According to PBEsol, Si-II (under biaxial strain of +1% in the (001) plane) has a theoretical band gap of 0.0 eV. Measurements on unstrained Si (adamantine, Fd-3m) find a band gap of 1.12 eV (300 K).
According to HSE06, ordered Ga0.5Al0.5As0.5Sb0.5 [P3m1] has a theoretical band gap of 1.1 eV.
According to PBE, MgAl2 [Fd-3m] (+1.5% biaxial strain in the (001) plane) has a theoretical band gap of 0.0 eV.
According to LDA, w-BN [P63mc] (at 8 GPa) has a theoretical band gap of 4.9 eV. Measurements on BN (hexagonal (h-BN), P63/mmc) at ambient pressure find a band gap of 5.8 eV (reflection).